DFT results

the gas-phase ion-pair formation e⁻ + C2H5I → CH2I⁺ + CH3⁻ + e⁻, parent molecule: iodoethane by CCSD(T)//ωB97X-D3(BJ) (remark: not checked against measurements) => thermochemical threshold at 0 K 11.97 eV
the gas-phase dissociative electron attachment e⁻ + Ir(Me-amd)(cod) → Ir(cod)⁻ + Me-amd, Me-amd: N,N'-dimethylacetamidinato, cod: 1,5-cyclooctadiene by B2GP-PLYP-D3(BJ)//ωB97X-D3(BJ) (remark: not checked against measurements) => thermochemical threshold at 0 K 4.65 eV
process BaS(g) + e⁻ → Ba(g) + S⁺(g) + 2e⁻ by B2GP-PLYP-D3(BJ)//ωB97X-D3(BJ) (remark: not checked against measurements) => thermochemical threshold at 0 K 14.68 eV
the gas-phase dissociative ionization e⁻ + GeH2Ph → GeHPh + H⁺ + 2 e⁻ by B2GP-PLYP-D3(BJ)//ωB97X-D3(BJ) (remark: not checked against measurements) => thermochemical threshold at 0 K 15.78 eV
the gas-phase dissociative ionization e⁻ + PhOMe → Ph + OCH3⁺ (rearranged) + 2 e⁻, parent molecule: anisole by r2SCAN-D4//ωB97X-D3(BJ) => thermochemical threshold at 0 K 11.42 eV
gas-phase dissociative ionization e⁻ + MoO2(acac)2 → MoO(acac)2 + O⁺ + 2 e⁻, acac: acetylacetonato by B2GP-PLYP-D3(BJ)//ωB97X-D3(BJ) (remark: not checked against measurements) => thermochemical threshold at 0 K 19.38 eV
the gas-phase ion-pair formation e⁻ + AsH(CF3) → AsH⁺ + CF3⁻ + e⁻ by PBE0-D3(BJ)//ωB97X-D3(BJ) (remark: not checked against measurements) => thermochemical threshold at 0 K 10.57 eV
gas-phase dissociative electron attachment e⁻ + BEtCl → BEt + Cl⁻ by B2GP-PLYP-D3(BJ)//ωB97X-D3(BJ) (remark: not checked against measurements) => thermochemical threshold at 0 K 0.67 eV
the gas-phase dissociative electron attachment e⁻ + SiCl2(NH2) → SiCl(NH2) + Cl⁻ by B2GP-PLYP-D3(BJ)//ωB97X-D3(BJ) (remark: not checked against measurements) => thermochemical threshold at 0 K -0.81 eV
gas-phase dissociative ionization e⁻ + AlH3(SMe2) → AlH2(SMe2) + H⁺ + 2 e⁻ by B2GP-PLYP-D3(BJ)//ωB97X-D3(BJ) (remark: not checked against measurements) => thermochemical threshold at 0 K 17.16 eV
gas-phase dissociative electron attachment e⁻ + As2 → As⁻ + As, parent molecule: diarsenic by CCSD(T)//ωB97X-D3(BJ) (remark: not checked against measurements) => thermochemical threshold at 0 K 2.95 eV
gas-phase dissociative electron attachment e⁻ + GaMe(O2CH) → Ga(O2CH) + CH3⁻ by r2SCAN-D4//ωB97X-D3(BJ) (remark: not checked against measurements) => thermochemical threshold at 0 K 1.22 eV
gas-phase dissociative electron attachment e⁻ + BCl3(NHMe2) → BCl2(NHMe2)⁻ (as loosely held pieces) + Cl by B2GP-PLYP-D3(BJ)//ωB97X-D3(BJ) (remark: not checked against measurements) => thermochemical threshold at 0 K 4.74 eV
gas-phase ion-pair formation e⁻ + Me2S2 → SMe⁺ + SMe⁻ + e⁻, parent molecule: dimethyl disulfide by PBE0-D3(BJ)//ωB97X-D3(BJ) (remark: not checked against measurements) => thermochemical threshold at 0 K 10.13 eV
dissociative electron capture by gaseous SeCl(SH) to give Se(SH)⁻ and atomic chlorine by PBE0-D3(BJ)//ωB97X-D3(BJ) (remark: not checked against measurements) => thermochemical threshold at 0 K 0.56 eV
gas-phase electron-impact dissociative ionization e + MgHCl → MgCl⁺ + H + 2e by ωB97M-V//ωB97X-D3(BJ) (remark: not checked against measurements) => thermochemical threshold at 0 K 10.67 eV
gas-phase dissociative ionization e⁻ + mmp → CH3OCH2C(O)CH3 + CH3⁺ + 2 e⁻, parent molecule: 1-methoxy-2-methyl-2-propoxyl radical by CCSD(T)//ωB97X-D3(BJ) (remark: not checked against measurements) => thermochemical threshold at 0 K 9.99 eV
the gas-phase dissociative electron attachment e⁻ + NiCl2 → NiCl + Cl⁻ by B2GP-PLYP-D3(BJ)//ωB97X-D3(BJ) (remark: not checked against measurements; spin-contaminated; an electronic state is unsure) => thermochemical threshold at 0 K 0.77 eV
gas-phase reaction e + Si(SiH₃)F → SiH₃⁺ + SiF + 2e by CCSD(T)//ωB97X-D3(BJ) (remark: not checked against measurements) => thermochemical threshold at 0 K 10.48 eV
the gas-phase dissociative electron attachment e⁻ + CH2I → CHI + H⁻ by r2SCAN-D4//ωB97X-D3(BJ) (remark: not checked against measurements; a ground state's spin is unsure) => thermochemical threshold at 0 K 3.95 eV
capture of a free electron by vapor-phase Pt(CO)₂(OH₂) with dissociation to Pt(CO)₂⁻ + H₂O by CCSD(T)//ωB97X-D3(BJ) (remark: not checked against measurements) => thermochemical threshold at 0 K -0.82 eV
the gas-phase dissociative ionization e⁻ + AlH3(C2H4) → AlH3 + C2H4⁺ + 2 e⁻ by CCSD(T)//ωB97X-D3(BJ) (remark: not checked against measurements) => thermochemical threshold at 0 K 10.86 eV
dissociative electron capture by gaseous SiClBrI₂ to give SiClBrI⁻ and atomic iodine by PBE0-D3(BJ)//ωB97X-D3(BJ) (remark: not checked against measurements) => thermochemical threshold at 0 K -0.08 eV
gas-phase dissociative ionization e⁻ + TiCl2(NEt2) → TiCl(NEt2) + Cl⁺ + 2 e⁻ by ωB97M-V//ωB97X-D3(BJ) (remark: not checked against measurements) => thermochemical threshold at 0 K 17.74 eV